Calculated properties

Formula; Theory; Interface energy per unit area [J/m²]
HfSn on top of Si (110); r2SCAN; -0.13
MgAg on top of AlGaN₂ (0001̄); r2SCAN; 1.35
ScGa on top of GaN (0001̄); r2SCAN; -0.62
ZrRh3 on c-BN(001); r2SCAN; 3.73